Calculated properties

| compound | system | functional | remark | result |
|---|---|---|---|---|
| the reactant complex of the gas-phase ligand exchange AlH2(C2H5) + BH3 → AlH3 + BH2CH2CH3 | singlet | ωB97X-D3(BJ) | - | ΔS(298 K, 1 bar) relative to separated reactants -149.3 J/(mol K); d(Al–B) of the additional bond between the reactants 2.17 Å; Al–B Mayer BO (additional inter-reactant bond) 0.38; d(H–B) of the additional bond between the reactants 1.28 Å; H–B Mayer BO (additional inter-reactant bond) 0.53; net charge of the first reactant fragment from Hirshfeld population analysis 0.21 e |
| O vacancy with added H near the amorphous HfO$_2$/amorphous InGaZnO$_4$ interface | depth in a-InGaZnO$_4$ = 6.3 Å, relative to interface 1 | DFT (r2SCAN) | one site in one model; a nearby site is lower; a lower state of another sort isn't counted; a lower structure may be missing; the passivant doesn't stay bonded at the defect; includes a wider rearrangement of the stack; its depth differs with its charge; not checked against measurements | E$_{bind}$ of H (isolated-atom reference, positive = stable against loss of the atom), E$_F$ at the amorphous InGaZnO$_4$ VBM 4.56 eV; hydrogen binding energy (positive when bound, relative to the free atom) for a midgap Fermi level in amorphous InGaZnO$_4$ 3.81 eV; energy required to remove the H atom to a free atom, with the Fermi level at the CBM of amorphous InGaZnO$_4$ 3.05 eV |
| 4H-silicon carbide | Si–vacancy complex (Si$_{C}$–V$_{C}$), 4H polytype, charge +1, C1 symmetry, local vibrational mode: the highest of 2, in a phonon gap | PBEsol at r²SCAN's lattice | its lab check passed, but had no case like this | harmonic wavenumber 639 cm-1 |
| gas-phase reaction MoHF$_5$ + H$_2$ → MoH$_2$F$_4$ + HF | - | CCSD(T)//ωB97X-D3(BJ) | the same calculation in ωB97M-V missed its lab check on transition metals' reaction enthalpies; a species has a lower, rearranged form | Δ$_r$H(298 K) 30.8 kJ mol⁻¹ |